Simulation summary

When Ge-site Sc (Sc_Ge) in rutile GeO2 (charge 0, spin 1/2, about Cs symmetry, nucleus: Sc with 6 O at 1.96 to 2.16 Å, part of the defect, 2.16 Å from the atom with the most spin) is calculated with PBEsol on HSE06 geometries (remark: transition-metal guests' couplings missed their lab check), the Fermi contact hyperfine coupling of ⁴⁵Sc is -5.81 MHz and the ⁴⁵Sc dipolar hyperfine coupling constant T (A_∥ = a_iso + 2T) is 0.11 MHz.
We ran r2SCAN+rVV10//rev-vdW-DF2 on dissociation of adsorbed SiHI3 into adsorbed SiHI2 and adsorbed I on Ni-terminated δ-Ni2Si(100), axes ordered b < a < c, at a PF3 precoverage of 2.9 nm⁻² (lateral cell area: 1.05 nm²) (remark: the same calculation in rev-vdW-DF2 missed its lab check on clean surfaces' barriers; the layer rearranges into a higher form than its reference, and a lower one may exist) and found that its activation barrier for the back reaction starting from separately adsorbed products is 1.33 eV and its E_TS − E(gas-phase reactant) is -2.23 eV.
When an ordered monolayer of the carboxylic acid C12H24O3 (R-COOH → RCOO* + H*, R = 11-hydroxyundecyl, H* on a surface anion) on bare GaN(10-10) surface (grafting density 2.43 molecules/nm², 2 per simulation cell) is calculated with optB88-vdW on rev-vdW-DF2 geometries (remark: this kind of calculation missed its lab check; such changes were mostly too negative), the vacuum level shift ΔE_vac on coating, excluding band bending is -1.39 eV.
We ran HSE06 ΔSCF on an Al atom (bonded to 4 O at 1.78 to 1.89 Å; 1.9 Å from the defect's centre; 2.9 Å into the amorphous Al2O3 from the interface) at an O vacancy (charge 0; 3.3 Å into the amorphous Al2O3 from the interface) in a stack of bilayer of a-Al2O3 on top of a-In3GaZn2O8 (remark: atoms' shifts narrowly missed their lab check; one small model of the interface; the frozen core made Al's shifts 12% off in test molecules) and found that its Al 2p core-level shift relative to the same atom in the defect-free structure is -0.60 eV.
When the step MoO2Cl2* + B* → MoO2Cl* + BCl* on Mo(321) with a preadsorbed B coverage of 16.2 nm⁻² (lateral cell area: 1.11 nm²) is calculated with harmonic transition-state theory on optB88-vdW//rev-vdW-DF2 (remark: the same calculation in rev-vdW-DF2 missed its lab check on clean surfaces' barriers; it may split as it lands; the barrier may be far too high, as the path may not begin at the reactant's lowest pose; the surface itself rearranges; the layer rearranges into a higher form than its reference, and a lower one may exist; the search may have missed a lower arrangement of the layer; may be too fast, as any rise to the separated fragments isn't counted), the log10 of the forward reaction rate per site in s⁻¹ at unit coverages and 200 °C is -1.9, the log10 of the forward reaction rate per site in s⁻¹ at unit coverages and 300 °C is 0.7 and the log10 of the forward reaction rate per site in s⁻¹ at unit coverages and 400 °C is 2.5.
We ran HSE06 on V_O near the interface of orthorhombic HfO2 with its (100) face on amorphous Al2O3 (0.1 Å into the orthorhombic HfO2 from interface 2, at a site bonded to 1 Al + 2 Hf, Fermi level at the VBM of orthorhombic HfO2, against O2 molecules) (remark: one site in one model; includes a wider rearrangement of the stack; not checked against measurements) and found that its formation energy, charge state -2 is 17.24 eV.
We ran r2SCAN on Mn replacing Si at the coincidence heterointerface of the tetragonal polymorph of MoSi2, (110) face, and the N-terminated (111) face of TiN (substituting on the most open Si site, one solute atom per 0.71 nm², matched at 4:9 surface cells, rotated by 0.1°, TiN strained by 0.9% and 0.6%) (remark: not checked against measurements; an idealized interface, with no sites tried inside the TiN; the solute relaxes over 1 Å off that site) and found that its bulk-to-segregation-site energy difference for the solute, substitutional in bulk MoSi2 as reference (negative = exothermic segregation) is -1.26 eV.
When a Tc substitutional on Ga in beta-gallia in C2/m (charge +2, spin 1, on the Ga site with 6 O at a mean 2.00 Å, about C1 symmetry, nucleus: Ga with 6 O at 1.91 to 2.16 Å, 3.13 Å from the atom with the most spin) is calculated with PBEsol on HSE06 geometries (remark: the isotropic part lacks core polarization), the ⁶⁹Ga isotropic hyperfine coupling is 70.7 MHz and the anisotropic part (A∥ − a_iso)/2 of the ⁶⁹Ga hyperfine interaction is 2.42 MHz.
When gaseous Ni(OH)(hfac)⁻ (doublet, anion of: (hexafluoroacetylacetonato)(hydroxo)nickel) is calculated with B2GP-PLYP-D3(BJ)//ωB97X-D3(BJ), the electronic energy difference E(quartet) − E(doublet) is 0.74 eV.
When Rh(acac)(CO)2(ads) → Rh(CH3C(O)CHC(CH2)O)(CO)2(ads) + H(ads) on Rh(211) at a preadsorbed O coverage of 7.9 nm⁻² (1.78 nm² cell, acac: acetylacetonate) is calculated with RPBE//rev-vdW-DF2 (remark: the layer rearranges into a higher form than its reference, and a lower one may exist; it binds differently on the clean surface), the ΔE_TS relative to the clean surface (gas-phase reference for both) is 2.89 eV.
We ran r2SCAN+rVV10 on the band of the antisymmetric Al-C stretch of CH3 bonded to Al (mixed with the skeletal bend at Al bonded to two C and two O; one mode per cell) at the reacting site before the step O-H* + O-AlMe2* → (O)2AlMe* + CH4 (earlier: AlMe3 monomer binds at O-H and loses Me as CH4) on amorphous InGaZnO4 slab bearing 6.9 OH per square nanometer of surface (A_cell = 1.2 nm²) (remark: not checked against measurements; one small patch, and a learned potential made the glass; noisy force constants) and found that its out-of-plane IR intensity per cell is 5.0 km/mol.
When Rh in place of one Al atom in the top plane of the Al-terminated Al3Ta(110) surface is calculated with r2SCAN+rVV10 on rescaled rev-vdW-DF2 geometries (remark: the same calculation in rev-vdW-DF2 missed its lab check on pure metals), the reaction energy ΔE for host + Rh(s) → Rh-substituted host + Al(s) is 0.14 eV and the ΔE_seg (this site minus the equivalent site at 5.3 Å depth) is 0.19 eV.
We ran r2SCAN on the antipolar Pbca phase of ZrO2 with Ga substituted on 6.25% of the cation sites and 1.56% of the O sites vacant for charge compensation (polar-phase (001) in-plane lattice, ε_∥ = +3%, this phase in its lowest-energy epitaxial orientation, single quasirandom Zr30Ga2O63 supercell) (remark: not checked against measurements) and found that its shortest cell edge in the pseudocubic setting is 4.913 Å, its intermediate pseudo-cubic cell parameter is 5.214 Å and its long-axis lattice parameter of the pseudocubic cell is 5.439 Å.
We ran rev-vdW-DF2 on Rh substituting for one Ru atom at a depth of 0.7 Å in Ru(10-10) and found that its z(Rh) − z(top atoms of clean surface) is -0.64 Å, its Rh displacement from the ideal lattice site is 0.04 Å, its minimum Rh–Ru interatomic distance is 2.63 Å, its partial charge on Rh from Bader analysis is -0.23 e and its maximum relaxation distance of any host atom is 0.03 Å.
We ran PBEsol on r2SCAN+rVV10 geometries on a (10-10)-cut slab of B4 (wurtzite, P63mc) AlN with 6 cationic layers and vacuum on both sides (3×2 cell with bare faces: 1 La substituted for Al, 92 Å² cell, dopant layer = outermost cation layer) (remark: not checked against measurements) and found that its solution energy (taking up rock-salt LaN and giving off wurtzite AlN) is -1.229 eV per La and its doping-induced shift of the dopant-side vacuum level relative to the far-side vacuum level is -1.04 eV.
When the O atom (of those within 4 Å) whose 1s level changes most at an O vacancy (charge +2) in amorphous In-Ga mixed oxide with a molar In-to-Ga ratio of 1:2 is calculated with r2SCAN ΔSCF (remark: not checked against measurements; a learned potential made the glass; without the cell's charged background, about 0.2 eV higher per unit of positive charge; some sites include a lasting rearrangement of the glass), the O 1s core-level binding energy shift relative to the O average in the defect-free film, averaged over the 16 sites bonded to 1 In and 2 Ga is 0.34 eV.
We ran PBEsol on the clean RuAl(110) surface with an adsorbed Pt_4 cluster (energetically preferred 3D or upright adsorption geometry) and found that its minimum Pt–Pt distance within the cluster is 2.51 Å, its shortest interatomic distance to Al in the surface is 2.41 Å, its net Bader charge of the cluster is -2.13 e, its total Hirshfeld spin moment of the cluster is 0.0 μB and its metal–support adhesion energy of the whole cluster, with the free cluster held in its adsorbed shape (positive if bound) is 12.96 eV.
When a surface F atom (bonded to Hf; 0.5 Å below the adsorbate-free surface's top heavy atom) beside intact adsorbed PH3 on fluorinated m-HfO2(-111) slab with 18.3 F atoms per nm² of surface (surface coverage 0.76 nm⁻²) is calculated with r2SCAN+rVV10 (remark: the surface is metastable, as it has a lower form; a bond of the surface opens), the fluorine–hafnium bond length is 1.91 Å.
When the reaction O-InEt2* + H2O → O-InEt(OH)* + C2H6 (co-reactant's ligand exchange; following O-H* + InEt3 → O-InEt2* + C2H6; the grafted In is bonded to one O and one OH of the surface) on hydroxylated wurtzite ZnO(0001), with 5.6 bridging OH per nm² (1.08 nm² cell) is calculated with r2SCAN+rVV10 (remark: this method missed its lab check on barriers; a higher saddle may lie on the way; the barrier may be largely the molecule's release from another site; the polar slab has an unscreened field; the saddle covers only a later part of the step; the saddle covers only part of the step), the reverse activation energy from the adsorbed products is 1.50 eV.
When N bound to the Pt vacancy in cubic Al2Pt in #225 (nearest neighbors of N: 4 Al) is calculated with RPBE on rescaled r2SCAN geometries (remark: not checked against measurements; the lowest interstitial has a host atom off its site, which may take a high barrier to reach; in the undisturbed crystal it would dissolve less, bind to vacancies much more strongly and perhaps move faster), the binding energy E_b between the vacancy and the N interstitial (zero-point vibrations omitted, positive if binding is favourable) is 1.73 eV and the vacancy trap binding energy for the nitrogen interstitial (attraction positive, r2SCAN ZPVE included) is 1.73 eV.
We ran RPBE//rev-vdW-DF2 on cyclic CH(SiI2)CHCHCHCH adsorbed on Si-terminated Mo5Si3(110) (remark: the same calculation in rev-vdW-DF2 missed its lab check; some starts fell apart, so it may be short-lived) and found that its formation energy ΔE_f with respect to gaseous HI, SiH4, CH4 and H2 is 4.71 eV.
We ran HSE06-D3(BJ)//r2SCAN+rVV10 on the reaction Co* + en(g) → Co(en)* (en = ethylenediamine) at the added Co atom (originally bonded to 4 Cl) on CoCl2(10-14) with one added CoCl2 unit (1.49 nm² cell) (remark: not checked against measurements) and found that its ΔE of ligand uptake is -2.41 eV.
We ran LAK ΔSCF on r2SCAN geometries on an O atom (of a hydroxyl; neighbours Zn at 1.99 Å (which has 4 O), Zn at 2.15 Å (4 O), Zn at 2.18 Å (5 O); H at 0.997 Å; 1.0 Å from the defect) at interstitial H (charge +1; as a hydroxyl; nearest metals Zn at 2.2 Å, Zn at 2.4 Å, Zn at 2.6 Å, Zn at 2.7 Å and In at 2.8 Å) in amorphous In-Zn mixed oxide with a molar In-to-Zn ratio of 1:5 (remark: a learned potential made the glass; without the cell's charged background, about 0.2 eV higher per unit of positive charge) and found that its core-electron binding energy shift ΔCEBE of O 1s from the O mean in the defect-free film is 1.45 eV.
When Si-site Ga (Ga_Si) in orthorhombic RhSi in #62 (chemical-potential range limited by precipitation of the pure elements or by vacancies forming spontaneously, without other compounds as competing phases) is calculated with RPBE on r2SCAN geometries (remark: not checked against measurements), the Ga impurity formation energy in the Rh-rich limit, referenced to bulk Ga is -0.93 eV and the Ga impurity formation energy in the Si-rich limit, referenced to bulk Ga is 0.65 eV.